{"compound": "ZrTiSSe3", "space_group": "Pm", "system": "+0.5% uniaxial strain along [001]", "method": "r2SCAN+rVV10", "elastic strain energy [meV/atom]": 0.166, "uniaxial tensile stress (negative in compression) [GPa]": 0.580}
{"compound": "PbGe4O9", "space_group": "C2", "system": "+2.4% uniaxial strain along [100]", "method": "r2SCAN", "elastic strain energy [meV/atom]": 2.745, "uniaxial tensile stress (negative in compression) [GPa]": 3.059}
{"compound": "orthorhombic CaPb2Te3", "space_group": "Immm", "system": "-0.5% [010] uniaxial strain", "method": "PET-OMat-S (machine-learned potential)", "elastic strain energy [meV/atom]": 0.251, "uniaxial tensile stress (negative in compression) [GPa]": -0.474}
{"compound": "monoclinic TaAsP", "space_group": "P2/c", "system": "-1.6% [010] uniaxial strain", "method": "PET-MAD-S 1.6 (machine-learned potential)", "elastic strain energy [meV/atom]": 2.165, "uniaxial tensile stress (negative in compression) [GPa]": -2.582}
{"compound": "ordered GeSe0.5Te0.5", "system": "nanosheet, under an in-plane biaxial strain of -1.5%", "method": "vdW-DF-cx", "elastic strain energy [meV/atom]": 4.180, "average in-plane stress σ2D (+ tensile, − compressive) [N/m]": -1.006}
{"compound": "monoclinic Zr2Ta2C3", "space_group": "C2/m", "system": "shear strain of +3% between the [001] and [010] directions", "method": "PET-OMat-S (machine-learned potential)", "elastic strain energy [meV/atom]": 5.536, "shear stress [GPa]": 4.261}
{"compound": "tetragonal Sr4Hf3O10", "space_group": "I4/mmm", "system": "(110)-plane biaxial strain: +1%, cell clamped out of plane", "method": "MACE-MPA-0 (machine-learned potential)", "elastic strain energy [meV/atom]": 3.020, "average in-plane stress (tensile positive) [GPa]": 3.208}
{"compound": "trigonal SnMo3S7Te", "space_group": "P3m1", "system": "shear strain of +3% between the [1-100] and [0001] directions", "method": "r2SCAN+D3(BJ)", "elastic strain energy [meV/atom]": 0.351, "shear stress [GPa]": 0.251}
{"compound": "rhombohedral Zr3O", "space_group": "R-3c", "system": "+2.25% [11-20] uniaxial strain", "method": "PET-OMat-S (machine-learned potential)", "elastic strain energy [meV/atom]": 3.448, "uniaxial tensile stress (negative in compression) [GPa]": 2.736}
{"compound": "monoclinic C10H24P2O4", "space_group": "C2/m", "system": "+2% strain along the [001] axis, no transverse cell relaxation", "method": "rVV10", "elastic strain energy [meV/atom]": 0.179, "uniaxial tensile stress (negative in compression) [GPa]": 0.265}
{"compound": "A15 V3Pd", "system": "+1% [111] uniaxial strain", "method": "MEAM (force field)", "elastic strain energy [meV/atom]": 0.775, "uniaxial tensile stress (negative in compression) [GPa]": 1.740}
{"compound": "trigonal ordered In0.5Ga0.5P", "space_group": "P3m1", "system": "-4.5% isotropic strain within the (0001) plane", "method": "r2SCAN", "elastic strain energy [meV/atom]": 54.02, "average in-plane stress (tensile positive) [GPa]": -8.835}